NaVW₂O₈ in P2
functional: PBEsol
formation energy: -2.20 eV per atom

CoFeF₄ in I4₁md
functional: r²SCAN+U
formation energy: -2.45 eV per atom

MnPdSi in Pnma
functional: r²SCAN
formation energy: -0.52 eV per atom

CuTi₂O₅ in C2/m
functional: r²SCAN
formation energy: -2.50 eV per atom

V₄O₃(PO₄)₂ in P1̄
functional: r²SCAN+rVV10
formation energy: -2.63 eV per atom

Cu₃Ti₂F₁₄ in P1̄
functional: r²SCAN+U
formation energy: -2.71 eV per atom

LiInGe in P63mc
functional: r²SCAN
formation energy: -0.27 eV per atom

Co₂Zn₂GaAl₃ in C2/m
functional: PBE
formation energy: -0.30 eV per atom

manganous sulfate (MnSO₄) in I4₁/amd
functional: PBE
formation energy: -1.33 eV per atom
measured: MnSO4 (Cmcm): formation enthalpy = -254.6 kcal/mol (298 K, evaluated from literature data)

NbSeS in P6₃mc
functional: r²SCAN+rVV10
formation energy: -1.12 eV per atom

ordered Sn₀.₅Si₀.₅P in I4̄2d
functional: HSE06
formation energy: 0.07 eV per atom

corundum-type In2O3 in R-3c, no spin
functional: r²SCAN
formation energy: -1.83 eV per atom
measured: In2O3 (α, R-3c): formation enthalpy = -1.9193 eV/atom (298 K)

RhRu(PO4)2 in C2/m
functional: r²SCAN
formation energy: -1.72 eV per atom

ZrIrSn in P-62c
functional: PBE
formation energy: -0.74 eV per atom

CuMn₂Se₃ in Cmc2₁
functional: r²SCAN+rVV10
formation energy: -0.63 eV per atom

K₂MgFeH₆ in Fm3̄m
functional: r²SCAN
formation energy: -0.15 eV per atom